DFT results

* one N atom replacing one O atom in a-InGaZnO<sub>4</sub>, at an O site originally bonded to Ga at 1.81 Å, Zn at 2.00 Å, In at 2.10 Å: DD-PBE0 (remark: a learned potential made the glass; not checked against measurements, and a related check on crystals missed; one site in one model) reaction energy of filling the O vacancy (negative if favourable) (from ½N2, charge 0 when empty and -1 when filled, Fermi level at the conduction band minimum) 0.32 eV, reaction energy of filling the O vacancy (negative if favourable) (from ½N2, charge +2 when empty and -1 when filled, Fermi level at the conduction band minimum) -0.46 eV